First-principles data

With r2SCAN+rVV10, we obtain for a single Mo adatom on Cu(100) with 0.25 ML Zr substituted into the top layer (remark: the adatom is metastable, as it's lower once it enters or rearranges the surface; functionals disagree on its spin; the added element's arrangement is assumed) a minimum adatom–Zr distance in the ground-state adsorption geometry of 2.29 angstrom, a vertical distance above the outermost atom of the clean surface, at the minimum-energy site of 1.22 angstrom, a net Bader charge at the lowest-energy adsorption site of -0.11 e and an abs(ms) of the adatom from Hirshfeld partitioning, lowest-energy adsorption site of 1.05 μ_B.